According to RPBE//r2SCAN+rVV10, the etch step (*Si)2(*SiBr)SiBr + Cl(g) → (*Si)2SiBrCl + *SiBr• (Cl• breaking the Si-Si dimer bond) on Br-terminated Si(100)-(2×1), one Br per dimer atom (surface unit cell of 1.18 nm²) (remark: r2SCAN+rVV10 missed its lab check on barriers; a barrierless path may exist; semilocal DFT tends to lower or remove radicals' barriers) has a ΔE‡ relative to the adsorbed state of 0.70 eV and an Ea,rev (from an intermediate) of 0.81 eV. At the r2SCAN+rVV10 level, the band of the Mo-O stretch of O bonded to Mo (one mode per cell) at the reacting site after the step O-MoOCl3* + H2S → O-MoOCl2(SH)* + HCl (earlier: MoOCl4 binds at O-H and loses Cl as HCl) on α-cristobalite SiO2(101) with 4.9 single silanols per nm² (1.6 nm² cell) (remark: such values missed their lab check in r2SCAN+rVV10; the product may have lower forms) shows a harmonic normal-mode frequency of 1044 1/cm and a harmonic wavenumber after deuteration (H → D) of 1044 1/cm.